First-principles data

clean surface of Al2O3 in the amorphous phase, surface O atom (bonded to 3 Al; 1.3 Å below the adsorbate-free surface's top heavy atom) beside intact adsorbed MeOH, at a coverage of 0.90/nm²
functional: r2SCAN+rVV10
remark: one small patch, and a learned potential made the glass; at best metastable, as a reacted form is lower
O-Al bond length (min): 1.71 Å
maximum bond distance r_max(O–Al): 2.06 Å